[PET-OMAD-S (machine-learned potential)] ScGaAl2N4 (P-42m): lowest optical phonon at the zone centre (negative if imaginary) = 201.6 cm⁻¹